DFT results

orthorhombic CrInS3 (space group Cmc2_1) was studied in HSE06, where its calculated band-gap energy equals 2.0 eV.